Calculated properties

diamond cubic Si (Fd-3m, No. 227), vanadium interstitial, charge +1, spin 2, about D2d symmetry, nucleus: Si with 4 Si at 2.35 to 2.36 Å, 5.95 Å from the atom with the most spin, mean of 8 alike; HSE (remark: the ground state is unsure; the isotropic part lacks core polarization); principal ²⁹Si hyperfine value (smallest in size): -2.46 MHz; principal ²⁹Si hyperfine value (middle in size): -2.52 MHz; principal ²⁹Si hyperfine value (largest in size): -3.01 MHz